- P63mc phase of ZnO incorporating 2.6×10²¹ Sn atoms per cm³ in place of 6.25% of its Zn atoms, periodically repeated neutral dopants, lattice constants fixed at the undoped r2SCAN values, no SOC: LAK on r2SCAN geometries (remark: not checked against measurements) mean energy of the Sn p level in the conduction band (above the valence band edge) 4.86 eV, bottom of the Sn p level in the conduction band (above the valence band edge) 4.66 eV, top of the Sn p level in the conduction band (above the valence band edge) 5.15 eV, filling of the Sn p level in the conduction band 0.0 %, share on Sn of the Sn p level in the conduction band 36 %